gas-phase formation of SiBr(CH₃)₃ and CH₄ from Si(CH₃)₄ and HBr by protonolysis by transition-state theory with Eckart tunneling on ωB97M-V//ωB97X-D3(BJ) (remark: this method missed its lab check on rates) -> common logarithm of the limiting high-pressure reaction probability per collision at 100 °C -22.6, common logarithm of the limiting high-pressure reaction probability per collision at 200 °C -18.6, common logarithm of the limiting high-pressure reaction probability per collision at 300 °C -15.9, common logarithm of the limiting high-pressure reaction probability per collision at 400 °C -14.0
C interstitial near the SiO₂/Si₃N₄ interface, 1.3 Å into the amorphous SiO2 from interface 2, bonded to 1 N + 1 O + 1 Si at charge +2, bonded to 1 O + 2 Si at charge -2 by HSE (remark: one site in one model; one charge is only metastable; the defect moves or rebonds away from this site; its depth differs with its charge; this method missed its lab check; includes rebonding) -> vertical transition level relative to the a-Si₃N₄ valence band maximum, q = +1 → 0 3.12 eV, reorganisation energy released in charge state 0 after vertical charge transition from +1 3.70 eV, mass-weighted displacement ΔQ between charge states +1 and 0 18.5 amu^½ Å
breaking of the silicon-silicon bond in SiH₂(SiH₃)-SiH₃ (a molecular model of silicon) by the OH⁻ ion in water, microsolvated with 1 extra H2O, 1 mol·L⁻¹ etchant, associative (via adduct) by r²SCAN-D4/SMD//B3LYP-D4 (remark: this method missed its lab check; the vibrations don't confirm a saddle; with so few waters the barrier may be far off) -> largest free energy barrier at 25 °C measured from the reactants or any preceding minimum 32.4 kJ/mol, base-10 logarithm of the per-bond Eyring rate in s⁻¹ at 25 °C and an etchant concentration of 1 mol L⁻¹ 7.1
titanium nitride (Fm3̄m), Cr diffusing interstitially by r²SCAN -> Bader atomic charge of chromium in the transition-state configuration 0.69 e, magnetic moment of Cr at the transition state 0 Bohr magnetons, saddle-point relaxation volume 17.2 Å³, d_min(Cr-N) at the TS 1.82 angstrom, d_min(Cr-Ti) at the TS 1.87 angstrom
GeO₂-covered Ge(001) (model #2), Ge atom (bonded to 3 Ge at 2.46 to 2.51 Å; 0.0 Å from the defect's centre; 2.0 Å into the Ge from the interface) at a Ge dangling bond (backed by three Ge) (charge -1; 2.0 Å into the Ge from the interface) in a stack by PBEsol ΔSCF on HSE06 geometries (remark: atoms' shifts narrowly missed their lab check; one small model of the interface) -> Ge 2p binding energy shift with respect to the same atom without the defect -0.85 eV, Ge 2p binding-energy shift excluding final-state screening, vs. the same atom with no defect -0.76 eV, final-state (screening) contribution to the Ge 2p binding energy shift relative to the same atom in the defect-free structure -0.09 eV
loss of one H atom from adsorbed CH₃OH to the Mo(321) surface, leaving CH₂OH* and H*, at a C₆H₆ precoverage of 1.2 per nm², 1.67 nm² of surface per periodic cell by r²SCAN+rVV10//rev-vdW-DF2 (remark: the same calculation in rev-vdW-DF2 missed its lab check on clean surfaces' barriers; the clean surface's cell may differ in width) -> ETS(covered) − ETS(clean), both relative to the gas phase 0.06 eV
reaction of HfF₃–OHf(OH)₃ (model compound for HfO₂) with HF and the H₃O⁺ ion that cleaves the Hf–O linkage in water, pathway via initial coordination of the entering group to the metal, an alternative to the lowest one located, 3 additional explicit waters, preassembled etchant at 1 mol/L by ωB97M-V/C-PCM//B3LYP-D4 (remark: this method missed its lab check; a structure keeps a stray imaginary mode; the metal has fewer neighbors than in many solids, so may react far more easily than its film; the metal may hold too few waters; ωB97M-V's barriers on metals are below measured ones; forms with a further bridge, which can be much lower, were left out) -> largest free energy barrier at 25 °C measured from the reactants or any preceding minimum 63.9 kJ/mol
a-In–Ga–Zn–O with cation ratio In:Ga:Zn = 10:1:1, O atom (bonded to 4 In at 2.03 to 2.48 Å), non-defective cell, melt-quench realization 6 by LAK on r²SCAN geometries (remark: such values missed their lab check; a learned potential made the glass) -> NQCC C_Q for ¹⁷O 1.98 MHz
a-In–Ga–Zn–O with cation ratio In:Ga:Zn = 5:1:3, O atom (bonded to 3 In and 1 Ga at 2.14 to 2.22 Å), non-defective cell, melt-quench realization 6 by r²SCAN with semicore states (remark: such values missed their lab check; a learned potential made the glass; the sign means little, as η is near 1) -> NQCC C_Q for ¹⁷O 1.77 MHz
C–SiCl bond scission in cyclo[CH(SiCl)CHCHCHCH]* giving (Cp)* + SiCl* on Mo/Si-terminated tetragonal MoSi₂(110) by r²SCAN+rVV10//rev-vdW-DF2 (remark: the same calculation in rev-vdW-DF2 missed its lab check) -> forward barrier Ea,fwd, referenced to the adsorbed reactant 0.92 eV
vacant O site near the interface of the Al₂O₃/SiO₂ stack on the (001) face of Si, interface 4 (bottom Si(001) face against a-SiO₂), d = 1.4 Å into the SiO₂, site bonded to 2 Si atoms by HISS (remark: one site in one model; a metastable level in HSE06; includes a wider rearrangement of the stack; the same calculation in HSE06 missed its lab check) -> defect level (+2/+1) above EV of silicon 0.37 eV
gas-phase oxidative addition NbCp(CO)3 + SiH2Cl2 → Nb(SiH2Cl)CpCl(CO)3 by PBE0-D3(BJ)//ωB97X-D3(BJ) (remark: the same calculation in ωB97M-V missed its lab check on activation energies; part of the path wasn't followed, so the barrier may be higher) -> 298 K activation enthalpy for the singlet channel measured from the separated-reactant asymptote -30.7 kJ/mol